{"compound": "platinum silicide (PtSi)", "space_group": "Pnma", "system": "(111) surface, outer planes as cut: Pt/Pt/Si/Pt at depths of 0.0/0.3/1.1/1.4 Å, axes: 5.7 × 3.6 × 6.0 Å", "method": "RPBE//rev-vdW-DF2", "remark": "not checked against measurements", "γ_surf (at mid-range chemical potentials) [J m⁻²]": 1.06}